Calculations on GaAlAsBi in I212121 (on the lattice of GaAlAsSb) with PET-OMAD-S (machine-learned potential) yield a bulk modulus B of 63 GPa.

With PET-OMat-S (machine-learned potential), we obtain for Ru4HfZrSi4 in P4/mmm a cell volume per atom of 16 Å3/atom.

With hybrid DFT (HSE06), we obtain for a two-dimensional structure of GeBi2Te4 a calculated bandgap of 1.4 eV.

Calculations on WS2 in P63/mmc (+2.4% biaxial strain in the (0001) plane) with PBE0@PBE yield a calculated bandgap of 1.9 eV. Experimentally, unstrained WS2 (2H, P63/mmc) has a band gap of 1.35 eV (single crystal, 300 K, indirect, optical absorption).